Computed values

| Formula | Symmetry | Method | Result |
|---|---|---|---|
| Cu2AlBSe4 | I-4 | r²SCANh | ε(0) 8.8 |
| BaIn4Te7 | Pmn21 | r²SCAN+rVV10 | largest principal effective mass of holes 2.98 m_e; separation ΔE between the top valence band and the next lower band at the hole band edge 0.04 eV; smallest energy separation to the next band among states near the valence band maximum 0.00 eV; magnitude of the exchange splitting of the valence band edge 0.00 eV |